Computed values

According to r²SCAN, B4O12Sb2Sr (C2/c) has an electron occupation of the 2p subshell per oxygen atom of 5.0 and a band center ε_2p − E_VBM of occupied O states of -2.63 eV. At the r²SCAN level, Ag4Au2Sn3 (C2/m) shows an energy width ΔE of the hyperbolic window of 0.00 eV and a mean ε2 over 800–2500 nm (interband only, no Drude term) of 42. At the r²SCAN level, As6Ca3ScZr2 (C2/m) shows an average Bader charge of Ca of 1.42 e, an average Bader charge of Sc of 1.68 e, an average Bader charge of Zr of 1.84 e and an average Bader charge of As of -1.60 e. According to r²SCAN+U, Mg3O24P6Ti4 (P-1) has a me* of 19.00 m₀.